Computed values

With r²SCAN, we obtain for an In atom (bonded to 5 O and 1 H; to 5 O without the defect; 2.44 Å from the defect) at interstitial H (charge -1; as H on metal; nearest metals Ga at 1.7 Å, In at 2.1 Å, In at 2.4 Å, Zn at 2.8 Å and In at 3.0 Å) in non-crystalline In–Ga–Zn oxide with [In]:[Ga]:[Zn] = 1:2:1 (remark: not checked against measurements; a learned potential made the glass; usually not the lowest form at this charge; includes a lasting rearrangement of the glass; without the cell's charged background, about 0.2 eV higher per unit of positive charge; with the core hole its sign may differ) an initial-state indium 1s core-electron binding energy minus its mean value in the film without defects of -0.11 eV and an initial-state In 1s core-level binding energy shift relative to the same atom in the defect-free structure of -0.15 eV.
With r²SCAN, we obtain for an In atom (bonded to 6 O; 2.57 Å from the defect) at interstitial H (charge +1; as a hydroxyl; nearest metals In at 2.6 Å, In at 2.6 Å, Zn at 2.8 Å, Ga at 3.0 Å and Ga at 3.0 Å) in low-density non-crystalline InGaZnO4 (mass density 5.53 g/cm³) (remark: not checked against measurements; a learned potential made the glass; without the cell's charged background, about 0.2 eV higher per unit of positive charge; with the core hole its sign may differ) an initial-state indium 1s core-electron binding energy minus its mean value in the film without defects of 0.22 eV and an initial-state In 1s core-level binding energy shift relative to the same atom in the defect-free structure of 0.42 eV.